First-principles data

r2SCAN-D4/SMD//B3LYP-D4 with no outer waters and a literature proton hydration energy gives the ionization equilibrium [Mo(OH)3(H2O)3]⁺ ⇌ H⁺ + [Mo(OH)4(H2O)2] in aqueous media (remark: the same calculation in ωB97M-V/SMD missed its lab check; the method's mean absolute error on like measurements is 4.0 log units) a dissociation constant (pKa, 25 °C) of 3.0.
LC-ωPBE-D3(BJ)/SMD//B3LYP-D4 with no outer waters and a literature proton hydration energy predicts that the aqueous equilibrium [RuF2(H2O)4]⁺ ⇌ [RuF2(OH)(H2O)3] + H⁺ (remark: the same calculation in ωB97M-V/SMD missed its lab check; the method's mean absolute error on like measurements is 4.1 log units) has a dissociation constant (pKa, 25 °C) of 4.8.
r²SCAN predicts that Mo-doped SnO2 (P42/mnm, 3.12% of Sn sites substituted, 8.6×10²⁰ cm⁻³) (without spin-orbit coupling, periodic arrangement of neutral dopant atoms, undoped bulk r2SCAN cell dimensions) (remark: not checked against measurements; dopant states pin the Fermi level, so the carrier count is an estimate) has a theoretical mean energy of the majority-spin Mo d level in the gap (above the valence band edge) of 1.27 eV, a theoretical bottom of the majority-spin Mo d level in the gap (above the valence band edge) of 1.26 eV, a theoretical top of the majority-spin Mo d level in the gap (above the valence band edge) of 1.27 eV, a filling of the majority-spin Mo d level in the gap of 100 % and a share on Mo of the majority-spin Mo d level in the gap of 76 %.
PBEsol ΔSCF on r2SCAN geometries gives a pair made of a N-on-O substitution and an O monovacancy (N_O–V_O) in C-type Y2O3 (charge -1, atom: Y with 1 N at 2.23 Å and 4 O at 2.28 to 2.37 Å, 2.2 Å from the defect) (remark: such values missed their lab check, which had only other elements) an Y 3d BE shift referenced to the same crystallographic site in the pristine host of -1.09 eV and an Y 3d core-level binding energy shift relative to the average over Y sites in the perfect crystal of -1.01 eV.
DD-PBE0 gives amorphous indium gallium oxide (In:Ga = 1:2 in atomic ratio) with interstitial oxygen (site relaxing to a peroxide at q = 0, d(O–Ga) = 1.88, 2.12 Å on the first O and 2.00, 2.01 Å on the second, EF = E_CBM, μ_O = ½E(O2)) (remark: a learned potential made the glass; not checked against measurements, and a related check on crystals missed; one site in one model; includes a lasting rearrangement of the glass) an E_f (q = -2) of -2.83 eV.
PBEsol predicts that the band of the torsion of OH bonded to Hf (mixed with the bend of OH bonded to two Hf; the higher in wavenumber of 2 such; one mode per cell) on OH-terminated amorphous HfO2 (6.7 OH nm⁻²) (cell area 1.2 nm²) (remark: not checked against measurements; one small patch, and a learned potential made the glass) has an IR band intensity per simulation cell (electric field along the surface normal) of 11 km/mol.
r2SCAN+rVV10 gives layered hexagonal (held flat) Zn0.67Mg0.33O with Na on 4.17% of the cation sites and compensating vacancies on 2.08% of the O sites (stress-free, one quasi-random Zn30Mg16Na2O47 cell) an effective coordination number of zinc of 4.6, an average bond length of Zn of 2.034 Å, an effective coordination number of magnesium of 4.7, an average bond length of Mg of 2.027 Å, an effective coordination number of sodium of 4.3 and an average bond length of Na of 2.203 Å.
harmonic transition-state theory on rev-vdW-DF2 predicts that scission of surface-bound (CH3)2NNH2 into surface-bound N(CH3)2 and NH2 on Mo(110) (remark: this method missed its lab check on barriers) has a decadic logarithm of the forward rate coefficient in s⁻¹ at 200 °C of 10.8, a decadic logarithm of the forward rate coefficient in s⁻¹ at 300 °C of 11.3, a decadic logarithm of the forward rate coefficient in s⁻¹ at 400 °C of 11.7, a lg(k_rev/s⁻¹) at 300 °C, site-normalised, unit coverages of -10.6 and a log10 of the reactive uptake coefficient per gas-surface collision at T = 300 °C of 0.0.